First-principles data

## amorphous InGaZnO4 of low density (5.53 g/cm³), O atom (bonded to 1 In, 1 Ga and 1 Zn; 3.94 Å from the defect) at an O vacancy (charge 0; the missing O was bonded to 3 In and 1 Ga; nearest metals In at 2.2 Å, Ga at 2.2 Å, In at 2.4 Å, In at 2.8 Å and In at 3.0 Å)
DFT-r2SCAN results
remark: not checked against measurements; a learned potential made the glass; with the core hole its sign may differ
initial-state O 1s core-level binding energy shift relative to the O average in the defect-free film: -0.12 eV
O 1s binding energy shift without final-state effects, relative to the same atom in the absence of the defect: 0.30 eV